We ran harmonic transition-state theory on rev-vdW-DF2 on the dissociation of adsorbed Ti(CH3CH(CH3)O)4 into Ti(CH3CH(CH3)O)3* plus CH3CH(CH3)O* on C54-structured TiSi2(111), Si-terminated, preloaded with 4.4 I per square nanometre (lateral cell area: 1.82 nm²) (remark: this method missed its lab check on clean surfaces' barriers; the surface itself rearranges; the layer rearranges into a higher form than its reference, and a lower one may exist; any barrier to entering the layer is left out; only an estimate, as no saddle converged; may be too fast, as any rise to the separated fragments isn't counted) and found that its log10 of the reactive uptake coefficient at 300 °C, excluding site blocking by the layer is -9.4.
We ran rev-vdW-DF2 on Si2Cl6 adsorbed on Si-terminated tetragonal MoSi2(112) precovered with 3.0 (Cp) per nm² (lateral cell area: 1.65 nm²) (remark: the search may have missed a lower arrangement of the layer) and found that its length of the longest Cl-Si bond within the adsorbed species is 2.07 Å and its Si-Si bond length of the adsorbed species is 2.34 Å.